Calculated properties

According to DFT-r2SCAN, the (101) Bi1 Ca2 F2 surface [No. 139] has a surface formation energy of 0.53 J m-2. At the r2SCAN+U level, Cr1 Ge1 O5 Sm1 [No. 55] shows a density ρ of 6.48 g/cc and a ΔE vs. competing phases of -32 meV atom⁻¹. At the DFT-r2SCAN level, Ba4 O12 Ti3 Zr1 [No. 107] shows a net magnetic moment μ of 0.00 μ_B/atom. According to DFT-r2SCAN, Ca2BiGaO6 [P21/c] has a G of 75 GPa and a Young's modulus (Y) of 193 GPa. At the DFT-r2SCAN level, Ca1 S4 Y2 [No. 62] shows a G of 29 GPa and a Young's modulus (Y) of 74 GPa. According to r2SCAN, against HSE06's band edges, a Ga<sub>i</sub> center in As3 Ge2 Mg2 P1 [No. 5] has a donor ionization energy of 0.60 eV, an acceptor level above the VBM of 1.18 eV and a deepest defect level measured from the nearest band edge of 0.60 eV. According to DFT-r2SCAN, the (010) surface of SmPtGa4 [Cmcm] (remark: on (010), C next to Sm, H to Ga and Sm) has a dissociative adsorption barrier of gas-phase CH<sub>4</sub> (r2SCAN) of 0.895 eV, a r2SCAN CH<sub>4</sub>* dissociation barrier of 1.06 eV and a r2SCAN saddle-point energy for CH<sub>4</sub> dissociation of 0.90 eV. At the DFT-r2SCAN level, NaNi2O4 [P2/m] shows a bulk modulus B<sub>0</sub> of 99 GPa. At the DFT-r2SCAN level, CaSeO3 [P21/c] shows a bulk modulus B<sub>0</sub> of 62 GPa. At the DFT-r2SCAN level, the (101) As4 Ge2 Hg1 Zn1 surface [No. 82] shows a surface formation energy of 0.64 J m-2. According to DFT-r2SCAN, Ba1 Ca1 O6 Zr2 [No. 44] has a volume per atom of 14.0 Å³ per atom. At the r2SCAN+U level, Y3Fe5O12 [Ia-3d] shows a bulk modulus B<sub>0</sub> of 165 GPa. When it is measured, the bulk modulus is 161.5 GPa (garnet, single crystal, 296 K, from single-crystal stiffnesses).